First-principles data

r²SCAN gives an O atom (bonded to 4 In; 3.57 Å from the defect) at an O vacancy holding one H (charge +1; as H on metal; the missing O was bonded to 4 In; nearest metals In at 2.0 Å, In at 2.3 Å, In at 2.4 Å, In at 2.8 Å and In at 4.0 Å) in amorphous-phase In2O3 (remark: not checked against measurements; a learned potential made the glass; without the cell's charged background, about 0.2 eV higher per unit of positive charge; with the core hole its sign may differ) an initial-state oxygen 1s core-electron binding energy minus its mean value in the film without defects of 0.44 eV and an initial-state chemical shift of the O 1s XPS binding energy from the same atom's defect-free value of -0.04 eV.

r²SCAN predicts that an O atom (bonded to 3 In and 1 Ga; 3.11 Å from the defect) at an O vacancy (charge 0; the missing O was bonded to 2 In and 1 Ga; nearest metals In at 1.6 Å, Ga at 1.6 Å, In at 2.3 Å, In at 3.2 Å and Ga at 3.5 Å) in amorphous indium gallium oxide with an atomic In:Ga ratio of 3:1 (remark: not checked against measurements; a learned potential made the glass; with the core hole its sign may differ) has an initial-state oxygen 1s core-electron binding energy minus its mean value in the film without defects of -0.07 eV and an initial-state chemical shift of the O 1s XPS binding energy from the same atom's defect-free value of -0.11 eV.

r²SCAN predicts that an O atom (bonded to 3 Ga and 1 Zn; 3.63 Å from the defect) at an O vacancy (charge +2; the missing O was bonded to 1 In and 3 Ga; nearest metals Ga at 2.1 Å, Ga at 2.2 Å, Ga at 2.3 Å, In at 2.5 Å and Ga at 3.1 Å) in amorphous In-Ga-Zn oxide (In:Ga:Zn = 1:4:1) (remark: not checked against measurements; a learned potential made the glass; includes a lasting rearrangement of the glass; without the cell's charged background, about 0.2 eV higher per unit of positive charge; with the core hole its sign may differ) has an initial-state oxygen 1s core-electron binding energy minus its mean value in the film without defects of 0.37 eV and an initial-state chemical shift of the O 1s XPS binding energy from the same atom's defect-free value of 0.04 eV.

r²SCAN predicts that an O atom (bonded to 2 Ga and 1 Zn; 2.79 Å from the defect) at an O vacancy (charge +2; the missing O was bonded to 2 In and 1 Ga; nearest metals In at 2.3 Å, In at 2.3 Å, Ga at 3.2 Å, Ga at 3.3 Å and Ga at 3.3 Å) in amorphous multicomponent oxide with In, Ga and Zn cations in a mole ratio of 1:1:2 (remark: not checked against measurements; a learned potential made the glass; includes a lasting rearrangement of the glass; without the cell's charged background, about 0.2 eV higher per unit of positive charge; with the core hole its sign may differ) has an initial-state oxygen 1s core-electron binding energy minus its mean value in the film without defects of -0.07 eV and an initial-state chemical shift of the O 1s XPS binding energy from the same atom's defect-free value of -0.15 eV.

r²SCAN predicts that an O atom (bonded to 1 In and 3 Zn; 2.59 Å from the defect) at two interstitial H from a split H2 (charge 0; as one H on metal and a hydroxyl; the metals nearest to either H are Zn at 1.6 Å, Zn at 1.7 Å, Zn at 2.5 Å, Zn at 2.5 Å and In at 2.7 Å) in amorphous indium zinc oxide with an atomic In:Zn ratio of 1:3 (remark: not checked against measurements; a learned potential made the glass; includes a lasting rearrangement of the glass; with the core hole its sign may differ) has an initial-state oxygen 1s core-electron binding energy minus its mean value in the film without defects of -0.13 eV and an initial-state chemical shift of the O 1s XPS binding energy from the same atom's defect-free value of -0.59 eV.

r²SCAN predicts that an O atom (bonded to 4 Zn; 3.45 Å from the defect) at interstitial H (charge -1; as H on metal; nearest metals Zn at 1.7 Å, Zn at 1.8 Å, In at 2.9 Å, Zn at 3.0 Å and Zn at 3.2 Å) in amorphous indium zinc oxide with an atomic In:Zn ratio of 1:2 (remark: not checked against measurements; a learned potential made the glass; usually not the lowest form at this charge; without the cell's charged background, about 0.2 eV higher per unit of positive charge; with the core hole its sign may differ) has an initial-state oxygen 1s core-electron binding energy minus its mean value in the film without defects of 0.25 eV and an initial-state chemical shift of the O 1s XPS binding energy from the same atom's defect-free value of -0.12 eV.

r²SCAN predicts that an O atom (bonded to 3 Ga; 3.53 Å from the defect) at interstitial H (charge -1; as a hydroxyl; nearest metals Ga at 2.3 Å, Zn at 2.6 Å, Zn at 2.7 Å, Ga at 2.7 Å and Ga at 3.4 Å) in amorphous gallium zinc oxide with an atomic Ga:Zn ratio of 1:5 (remark: not checked against measurements; a learned potential made the glass; metals trap two of the electrons, and in HSE06 such forms are almost never as stable as charge +1; without the cell's charged background, about 0.2 eV higher per unit of positive charge; with the core hole its sign may differ) has an initial-state oxygen 1s core-electron binding energy minus its mean value in the film without defects of 0.15 eV and an initial-state chemical shift of the O 1s XPS binding energy from the same atom's defect-free value of -0.10 eV.

r²SCAN predicts that an O atom (bonded to 3 In and 1 Ga; to 2 In and 1 Ga without the defect; 2.68 Å from the defect) at interstitial H (charge -1; as H on metal; nearest metals In at 1.7 Å, Ga at 2.6 Å, In at 2.8 Å, In at 3.0 Å and In at 3.4 Å) in amorphous indium gallium oxide with an atomic In:Ga ratio of 2:1 (remark: not checked against measurements; a learned potential made the glass; usually not the lowest form at this charge; includes a lasting rearrangement of the glass; without the cell's charged background, about 0.2 eV higher per unit of positive charge; with the core hole its sign may differ) has an initial-state oxygen 1s core-electron binding energy minus its mean value in the film without defects of 0.48 eV and an initial-state chemical shift of the O 1s XPS binding energy from the same atom's defect-free value of 0.13 eV.

r²SCAN gives an O atom (neighbours Ga at 1.87 Å (which has 4 O), In at 2.20 Å (6 O), Zn at 2.22 Å (5 O), In at 2.24 Å (6 O)) in amorphous multicomponent oxide with In, Ga and Zn cations in a mole ratio of 2:3:1 (defect-free, quenched sample 7) (remark: not checked against measurements; a learned potential made the glass) an initial-state oxygen 1s core-electron binding energy minus its mean value in the film without defects of -0.01 eV.

r²SCAN gives an O atom (bonded to 3 In and 1 Zn; 2.87 Å from the defect) at interstitial H (charge -1; as H on metal; nearest metals In at 1.8 Å, Zn at 2.7 Å, In at 2.9 Å, In at 3.3 Å and Ga at 3.3 Å) in amorphous multicomponent oxide with In, Ga and Zn cations in a mole ratio of 10:1:1 (remark: not checked against measurements; a learned potential made the glass; the structure isn't a minimum in HSE06; usually not the lowest form at this charge; without the cell's charged background, about 0.2 eV higher per unit of positive charge; with the core hole its sign may differ) an initial-state oxygen 1s core-electron binding energy minus its mean value in the film without defects of -0.45 eV and an initial-state chemical shift of the O 1s XPS binding energy from the same atom's defect-free value of -0.05 eV.

r²SCAN predicts that an O atom (bonded to 3 In and 1 Zn; 2.47 Å from the defect) at interstitial H (charge -1; as a hydroxyl; nearest metals In at 2.6 Å, In at 2.6 Å, Zn at 2.8 Å, In at 2.9 Å and Zn at 3.1 Å) in amorphous In-Ga-Zn oxide (In:Ga:Zn = 2:1:2) (remark: not checked against measurements; a learned potential made the glass; it may ionize in a larger cell; metals trap two of the electrons, and in HSE06 such forms are almost never as stable as charge +1; without the cell's charged background, about 0.2 eV higher per unit of positive charge; with the core hole its sign may differ) has an initial-state oxygen 1s core-electron binding energy minus its mean value in the film without defects of -0.48 eV and an initial-state chemical shift of the O 1s XPS binding energy from the same atom's defect-free value of 0.06 eV.

r²SCAN predicts that an O atom (bonded to 2 In and 1 Ga; 3.04 Å from the defect) at an O vacancy holding one H (charge +1; as H on metal; the missing O was bonded to 1 Ga and 3 Zn; nearest metals Ga at 1.8 Å, Zn at 2.1 Å, Zn at 2.4 Å, Zn at 2.5 Å and In at 3.2 Å) in amorphous multicomponent oxide with In, Ga and Zn cations in a mole ratio of 3:2:1 (remark: not checked against measurements; a learned potential made the glass; without the cell's charged background, about 0.2 eV higher per unit of positive charge; with the core hole its sign may differ) has an initial-state oxygen 1s core-electron binding energy minus its mean value in the film without defects of -0.21 eV and an initial-state chemical shift of the O 1s XPS binding energy from the same atom's defect-free value of -0.04 eV.